DFT results

| crystal | symmetry | case | functional | remark | result |
|---|---|---|---|---|---|
| ZrSiO$_4$ | I4$_1$/amd | La$_{Zr}$, charge 0, spin 1/2, about C1 symmetry, nucleus: Zr with 8 O at 2.05 to 2.31 Å, 2.11 Å from the atom with the most spin | hybrid DFT (HSE06) | the defect's images may have set the spin's place | ⁹¹Zr quadrupole coupling constant C$_Q$ -25.5 MHz; quadrupole asymmetry parameter 0.71; spin density integrated over the atom's Voronoi cell -0.014 electrons; s-orbital spin population in the atom's PAW sphere -0.002 electrons; net p-electron spin within the atom's projector augmented-wave sphere -0.001 electrons; N$_d$↑ − N$_d$↓ in the atom's PAW sphere -0.010 electrons |
| HfZrO$_4$ | Pc | (Si$_{Hf}$–V$_{O}$) defect complex, polar orthorhombic phase, Hf and Zr in alternate (001) planes, charge +1, spin 1/2, on the O site with 2 Hf and 2 Zr at a mean 2.19 Å, about C1 symmetry, nucleus: Zr with 6 O at 2.04 to 2.26 Å, 3.49 Å from the atom with the most spin | DD-PBE0 on HSE06 geometries | not checked against measurements; this charge is never the stable one | ⁹¹Zr quadrupole coupling constant C$_Q$ -53.1 MHz |
| monoclinic ZrO2 | P21/c | C on O's site next to Hf on Zr's site, charge -1, spin 1/2, on the O site with 4 Zr at a mean 2.21 Å, about C1 symmetry, nucleus: Zr with 6 O at 2.05 to 2.31 Å and 1 C at 2.27 Å, 2.27 Å from the atom with the most spin | PBEsol on HSE06 geometries | this charge is never the stable one | ⁹¹Zr quadrupole coupling constant C$_Q$ -22.3 MHz; spin density integrated over the atom's Voronoi cell 0.085 electrons |
| m-HfO$_2$ | - | (Y$_{Hf}$–Zr$_{Hf}$) defect complex, charge 0, spin 1/2, about C1 symmetry, nucleus: Zr with 7 O at 1.99 to 2.26 Å, part of the defect, 3.72 Å from the atom with the most spin | r2SCAN on HSE06 geometries | the sign means little, as η is near 1 | ⁹¹Zr quadrupole coupling constant C$_Q$ -28.3 MHz |